(100) monoclinic Ba2Ti3O8 surface in C2/m, terminated by Ba over O, from the bulk band edges by r2SCAN => EA -0.39 eV
orthorhombic NaLaGa4S8 in Fddd, gallium vacancy, Wyckoff position 32h (0.09, 0.3, 0.25), at the chemical potential limit most favourable to the defect by r2SCAN with HSE06 band edges (remark: further charges may be stable) => energy of formation for net charge +3 with the electron chemical potential at the VBM -0.52 eV, energy of formation for net charge +2 with the electron chemical potential at the VBM 0.20 eV, energy of formation for net charge +1 with the electron chemical potential at the VBM 0.59 eV, energy of formation for net charge 0 with the electron chemical potential at the VBM 2.28 eV, energy of formation for net charge -1 with the electron chemical potential at the VBM 3.82 eV, energy of formation for net charge -2 with the electron chemical potential at the VBM 5.86 eV